First-principles data

| Compound | Space group | System | Functional | DOS near E_F (about ±0.2 eV) [states/eV per atom] |
|---|---|---|---|---|
| TaInSe2 | P-6m2, no. 187 | (11-20) surface, film thickness 8.5 Å | GGA-PBE | 0.533 |